{"compound": "NdHI2", "space_group": "P63/mmc", "method": "rVV10", "highest spin magnetic moment among all atomic sites [μ_B]": 2.896}